Formula & Space group & Theory & Result \\
\hline
HfOsIrGa & F-43m & HSE06 hybrid DFT & calculated minimum direct band gap 0.53 eV; calculated band-gap energy (incl. SOC) 0.29 eV; calculated E$_{g}$^dir (with SOC) 0.36 eV \\
triclinic PbC$_{2}$O$_{4}$ & P$\bar{1}$, triclinic & HSE06 hybrid DFT & calculated minimum direct band gap 4.18 eV; calculated band-gap energy (incl. SOC) 4.09 eV; calculated E$_{g}$^dir (with SOC) 4.11 eV \\
monoclinic Bi$_{3}$OsO$_{7}$ & P2$_{1}$, monoclinic & HSE06 hybrid DFT & calculated minimum direct band gap 1.87 eV \\
monoclinic ZnScF$_{5}$ & C2/c, monoclinic & r2SCAN meta-GGA & calculated minimum direct band gap 6.19 eV \\
hexagonal Cs$_{4}$Na$_{2}$BiAs & P$\bar{6}$m2, hexagonal & HSE06 hybrid DFT & calculated minimum direct band gap 0.68 eV; calculated band-gap energy (incl. SOC) 0.24 eV; calculated E$_{g}$^dir (with SOC) 0.24 eV \\
Ca2NiIrO6 & C2/m & HSE06 hybrid DFT & calculated minimum direct band gap 1.73 eV \\
rhombohedral CsLaS$_{2}$ & R$\bar{3}$m, rhombohedral & HSE06 hybrid DFT & calculated minimum direct band gap 3.53 eV; calculated band-gap energy (incl. SOC) 3.27 eV \\
rhombohedral K$_{2}$Ca(SO$_{4}$)$_{2}$ & R$\bar{3}$m, rhombohedral & HSE06 hybrid DFT & calculated minimum direct band gap 7.93 eV; calculated band-gap energy (incl. SOC) 7.93 eV \\
monoclinic Li$_{3}$(SO$_{3}$)(OH) & P2$_{1}$/m, monoclinic & HSE06 hybrid DFT & calculated minimum direct band gap 6.85 eV; calculated band-gap energy (incl. SOC) 6.60 eV \\
monoclinic HgFeCl$_{2}$ & C2/m, monoclinic & HSE06 hybrid DFT & calculated minimum direct band gap 1.43 eV; calculated band-gap energy (incl. SOC) 0.82 eV \\
monoclinic C$_{8}$H$_{4}$O$_{4}$Sn & C2, monoclinic & r2SCAN+rVV10 & calculated minimum direct band gap 2.64 eV; calculated band-gap energy (incl. SOC) 2.63 eV \\
triclinic TlMn$_{3}$S$_{5}$ & P$\bar{1}$, triclinic & HSE06 hybrid DFT & calculated minimum direct band gap 0.49 eV \\
triclinic C$_{10}$H$_{14}$Cu$_{2}$N$_{4}$O$_{8}$ & P$\bar{1}$, triclinic & HSE06 hybrid DFT & calculated minimum direct band gap 4.13 eV \\
tetragonal BaSr$_{4}$Co$_{2}$N$_{4}$ & P4/ncc, tetragonal & HSE06 hybrid DFT & calculated minimum direct band gap 1.38 eV \\
triclinic C$_{7}$H$_{10}$NO$_{6}$P & P$\bar{1}$, triclinic & HSE06 hybrid DFT & calculated minimum direct band gap 4.74 eV; calculated band-gap energy (incl. SOC) 4.68 eV \\
Na2InO2F & Pmmn & HSE06 hybrid DFT & calculated minimum direct band gap 3.60 eV; calculated band-gap energy (incl. SOC) 3.60 eV \\